Calculated properties

the aqueous oxidation of the Si-H bond of Si(OSiH3)2(SiH3)-H (a cluster model of silicon's native oxide) by H2O2 with NH3, 3 further explicit waters, etchant at 1 mol/L, its parts already together, multistep oxidation
functional: r2SCAN-D4/SMD//B3LYP-D4
remark: this method missed its lab check; the change with temperature is unreliable
log10 of the Eyring rate constant per bond (s⁻¹) at 80 °C and 1 M preassociated etchant: 6.6

gaseous In(OiPr)3, name: triisopropoxoindium
functional: binary-encounter-Bethe (BEB) theory on G0W0 levels//ωB97X-D3(BJ)
remark: not checked against measurements
electron energy at the peak of the ionisation cross section: 78 eV

trimolybdenum silicide in No. 223, Ca atom occupying a Mo lattice site
functional: optB86b-vdW on r2SCAN geometries
remark: not checked against measurements
solution energy of Ca relative to bulk Ca and bulk Mo: 2.51 eV

indium gallium oxide (amorphous, 2 In per 1 Ga), nearest metal to an H on metal at an O vacancy holding two H (charge 0)
functional: LAK on r2SCAN geometries
remark: such values missed their lab check, which had only other elements; a learned potential made the glass; some sites aren't minima in HSE06; some sites include a lasting rearrangement of the glass
mean magnitude of the ¹¹⁵In quadrupolar coupling constant C_Q over 7 sites where that atom is In: 189 MHz
magnitude of the ¹¹⁵In NQCC C_Q, lowest of 7 In-occupied sites: 111 MHz
max. absolute ¹¹⁵In QCC (C_Q, 7 In sites): 416 MHz
1σ width of the distribution of indium-115 quadrupolar coupling (C_Q) magnitudes over 7 In sites: 105 MHz
¹¹⁵In NQCC magnitude abs(C_Q), averaged over the 3 sites where it is bonded to 4 O and 1 H: 242 MHz
¹¹⁵In NQCC magnitude abs(C_Q), averaged over the 4 sites where it is bonded to 5 O and 1 H: 150 MHz

Al(C2H5)3 on η2-CuAl(001) with mixed Al/Cu termination (cell axes ordered b < c < a)
functional: optB88-vdW//rev-vdW-DF2
remark: the same calculation in rev-vdW-DF2 missed its lab check on binding energies; some starts fell apart, so it may be short-lived
free energy of adsorption with harmonic vibrational contributions at 200 °C and 10 Pa: -0.11 eV
free energy of adsorption with harmonic vibrational contributions at 300 °C and 10 Pa: 0.18 eV
free energy of adsorption with harmonic vibrational contributions at 400 °C and 10 Pa: 0.47 eV

additional Cl atom in a-Ta4N, energetically preferred site at half saturation, equilibrated with an ideal Cl2 gas reservoir, averaged over cells
functional: RPBE on rescaled r2SCAN geometries
remark: not checked against measurements; a most stable site has a host atom moved to another place, and a lower one may have been missed; a learned potential made the glass
log₁₀[p_gas(25 °C)/bar]: 13.3
log₁₀[p_gas(100 °C)/bar]: 12.5
log₁₀[p_gas(400 °C)/bar]: 10.9

clean iridium (111) surface, ordered monolayer of the thiol C2H6S (R-SH → RS* + ½ H2, R = ethyl), 3.93 molecules per square nanometre, with 1 in the computational cell
functional: r2SCAN+rVV10 on rev-vdW-DF2 geometries
remark: not checked against measurements
Φ_bare: 5.62 eV

(2×1)-reconstructed Si0.5Ge0.5(100) surface with each dimer atom terminated by one chlorine atom, etch step (*Si)GeCl3 + *Ge-Cl → *Si + *Ge + GeCl4(g) (GeCl4 leaving, with a neighbour's Cl; once the site has reacted with 2 Cl2), at the Ge that starts bonded to Cl at 2.18, Cl at 2.18, Cl at 2.19, Cl at 2.78 and Si at 2.53 Å, whose 2.53 Å bond breaks, 1.22 nm² cell
functional: r2SCAN+rVV10
remark: this method missed its lab check on desorption; includes the strain of a crowded layer; may include the relief of strain in an etched pit; one random arrangement of the alloy
reaction energy to separated products: -0.51 eV
desorption energy of the gas-phase product: 0.26 eV

clean amorphous Al2O3, surface Al atom (bonded to 5 O, and to F of the adsorbate; 0.9 Å below the adsorbate-free surface's top heavy atom) beside reacted WF6 (split into F5W (on Al and O) and F (on Al)), surface coverage 0.90 nm⁻²
functional: HSE06 ΔSCF on r2SCAN+rVV10 geometries
remark: its lab check passed, but had no case like this; one small patch, and a learned potential made the glass; other products may be lower
XPS chemical shift of Al 2p3/2 from the substrate component: 0.87 eV

N_O point defect close to the interface of amorphous HfO2 on amorphous In3GaZn2O8, at a depth of 6.4 Å in amorphous In3GaZn2O8 from interface 1
functional: TASK
remark: one site in one model; shallow levels aren't counted; includes a wider rearrangement of the stack; a more oxidized form may be more stable; its depth differs with its charge
thermodynamically stable charge state with E_F at the valence band maximum of amorphous In3GaZn2O8: 5 e

hafnon (hafnium silicate), Si–Y complex (Si_Hf–Y_Hf), charge -1, atom: Si with 5 O at 1.72 to 1.98 Å and 1 Si at 2.59 Å, part of the defect
functional: PBEsol ΔSCF on r2SCAN geometries
remark: such values missed their lab check; the frozen core may make Si's shifts 10 to 20% too large
Si 2p XPS chemical shift relative to the defect-free host: 1.99 eV

diamond cubic silicon, Sb–Zn complex (Sb_Si–Zn_Si), spin state with total moment 1 μB for defect charge 0 and 0 μB for defect charge -1
functional: DD-r2SCAN
mass-weighted atomic displacement between the relaxed 0 and -1 charge states: 1.23 amu^½ Å
maximum displacement of any atom between the q = 0 and q = -1 geometries: 0.07 angstrom

SiF2 bound to the Si-terminated (210) face of HfSi (unit cell with b < c < a)
functional: optB88-vdW//rev-vdW-DF2
remark: the same calculation in rev-vdW-DF2 missed its lab check
surface binding energy of the adsorbate, E_b (negative if bound): -1.88 eV
formation energy relative to HF(g), SiH4(g) and H2(g): -3.07 eV

TiO2(001) (anatase, hydroxylated, terminal OH at 4.7 nm⁻²), O atom (bonded to C, and to Ti of the surface) of intact adsorbed MeCHO, surface coverage 0.78 nm⁻²
functional: r2SCAN on r2SCAN+rVV10 geometries
remark: the real surface's full reconstruction is left out; at best metastable, as a reacted form is lower
ground-state Bader charge of O: -1.18 e

aqueous hydrolysis of the Si-O bond joining SiF3 and OSi(CH3)3 in a silylated-oxide or low-k-film cluster model, with water as the only reagent, associative reaction in pure water with 3 more waters included explicitly
functional: r2SCAN-D4/SMD//B3LYP-D4
remark: this method missed its lab check; in ωB97M-V/SMD it lies below a neighboring minimum, so is no barrier from that side
ΔG of TS2 vs. separated reactants (H transfer, 25 °C): 13.7 kJ mol⁻¹

HZO in No. 7, Co atom occupying a Hf lattice site, polar orthorhombic phase, Hf and Zr in alternate (001) planes, charge -2, spin 3/2, about C1 symmetry, nucleus: Zr with 7 O at 1.98 to 2.29 Å, 3.6 Å from the atom with the most spin
functional: DFT-HSE06
net unpaired spin inside the atomic Voronoi polyhedron: 0.004 electrons
net s-electron spin within the atom's projector augmented-wave sphere: 0.001 electrons
d-projected spin magnetization within the atom's PAW sphere: 0.003 electrons

gas-phase proton-transfer reaction InF3 + PH3 → In(PH2)F2 + HF
functional: PBE0-D3(BJ)//ωB97X-D3(BJ)
remark: the same calculation in ωB97M-V missed its lab check on activation energies
ΔH‡ (298 K, singlet path, vs. separated reactants): -8.9 kJ mol⁻¹

planar-constrained hexagonal h-AlN with 16.7% of the cations replaced by Li and 16.7% by Ta, zero pressure, one Al32Li8Ta8N48 SQS
functional: r2SCAN+rVV10
Al effective coordination number: 4.3
average bond distance of Al to its bonded neighbors: 1.936 angstrom
Li effective coordination number: 4.2
average bond distance of Li to its bonded neighbors: 2.068 angstrom
Ta effective coordination number: 4.5
average bond distance of Ta to its bonded neighbors: 1.995 angstrom

beta-gallium oxide, Fe–Sn complex (Fe_Ga–Sn_Ga), charge +1, spin 5/2, on the Ga site with 6 O at a mean 2.00 Å and the Ga site with 6 O at a mean 2.00 Å, about C1 symmetry, nucleus: O with 2 Ga at 1.84 to 1.95 Å and 1 Fe at 1.93 Å, 1.93 Å from the atom with the most spin
functional: DD-PBE0 on HSE06 geometries
a_iso(¹⁷O): -13.5 MHz
anisotropic part b of the ¹⁷O hyperfine interaction (A∥ = a_iso + 2b): -2.61 MHz
quadrupolar coupling constant χ of oxygen-17: 4.22 MHz
net unpaired spin inside the atomic Voronoi polyhedron: 0.152 electrons

zinc-blende gallium arsenide, Be–O complex (Be_Ga–O_As), charge -1, spin 1/2, about Cs symmetry, nucleus: O with 1 Be at 1.62 Å and 2 Ga at 2.02 Å, part of the defect, 3.08 Å from the atom with the most spin
functional: r2SCAN on HSE06 geometries
remark: this charge is never the stable one; in a test radical the isotropic part was over 25% off the all-electron value
a_iso(¹⁷O): -105 MHz
anisotropic part b of the ¹⁷O hyperfine interaction (A∥ = a_iso + 2b): -8.01 MHz

indium zinc oxide (amorphous, 1 In per 5 Zn), O atom (bonded to 1 In and 3 Zn; 2.94 Å from the defect) at an O vacancy holding two H (charge 0; as two H on metals; the missing O was bonded to 4 Zn; nearest metals Zn at 1.7 Å, Zn at 2.0 Å, Zn at 2.1 Å, Zn at 2.6 Å and In at 3.1 Å)
functional: LAK on r2SCAN geometries
remark: such values missed their lab check; a learned potential made the glass
¹⁷O quadrupolar coupling constant C_Q: -1.76 MHz

zirconium diboride in No. 191, interstitial Na diffusion
functional: DFT-r2SCAN
Bader atomic charge of sodium in the transition-state configuration: 0.66 e
μ(Na) at the transition state: 0 μ_B
saddle-point relaxation volume: 18.0 Å^3
closest Na-Zr contact in the saddle-point configuration: 2.05 angstrom
closest Na-B contact in the saddle-point configuration: 2.16 angstrom

a free-standing (01-12) film of 8 cation layers cut from α (corundum, R-3c) Al2O3, indexed on a 4.8 × 4.8 × 13.0 Å cell, 2×2 cell, bare, doped with 2 Mg for Al and 1 O vacancy per 97 Å² cell, dopants in the middle layers
functional: r2SCAN+rVV10
remark: not checked against measurements
average bond-vector distortion on doping, cation layer 1 from the surface, two-face average: 0.01 angstrom
average bond-vector distortion on doping, cation layer 2 from the surface, two-face average: 0.02 angstrom
average bond-vector distortion on doping, cation layer 3 from the surface, two-face average: 0.10 angstrom
average bond-vector distortion on doping, cation layer 4 from the surface, two-face average: 0.11 angstrom

hydroxylated hexagonal La2O3(0001), with 10.0 OH per nm², band of the O-H stretch of weakly hydrogen-bonded OH bonded to three La (the lower in wavenumber of 2 such; one mode per cell) at the reacting site before the step O-HfCl3* + H2O → O-HfCl2(OH)* + HCl (earlier: HfCl4 binds at O-H and loses Cl as HCl), 1.2 nm² cell
functional: r2SCAN+rVV10
remark: one of several forms of this termination
bond length averaged over the stretching bonds: 0.969 angstrom
k_∥ (Cartesian, interatomic, along the bond): 46.7 eV/Å²
H-bond length d(H···Cl): 2.49 angstrom